According to r²SCAN+rVV10, tetragonal Ag₂CdGeTe₄ in I4̄ has a density of 5.97 g/cm³, an energy above competing phases of 6 meV/atom and a cohesive energy of 2.89 eV/atom.